Within PBEsol, Y4GaN5 (Immm) (remark: without LO-TO splitting) is found to have an ω_max(Γ) of 604 1/cm.
Within r2SCAN, Mg2Cd3SSe4 (Imm2) (remark: without LO-TO splitting) is found to have an ω_max(Γ) of 307 1/cm.
Within r2SCAN+D4, In3Al2P5 (I-4m2) (remark: without LO-TO splitting) is found to have an ω_max(Γ) of 434 1/cm.
Within PBEsol, AlBN2 (P3m1) (remark: without LO-TO splitting) is found to have an ω_max(Γ) of 1020 1/cm.